Calculated properties

According to r2SCAN+rVV10, PbGa2Br4 (Cmmm) has a NN Pb–Br separation of 3.04 angstrom and a NN Ga–Br separation of 3.08 angstrom.

According to HSE06 hybrid DFT, ordered MgTe₀.₅Se₀.₅ (P3m1) has a calculated Eg of 2.67 eV.

According to r2SCAN meta-GGA, Ti6GeSb2 (P-62m) has a density of states at the Fermi energy of 0.37 per eV per atom.

At the r2SCAN meta-GGA level, Li4AlSbO6 (C2) shows a Bader partial charge averaged over Li sites of 0.90 e, a Bader partial charge averaged over Al sites of 2.58 e, a Bader partial charge averaged over Sb sites of 3.02 e and a Bader partial charge averaged over O sites of -1.53 e.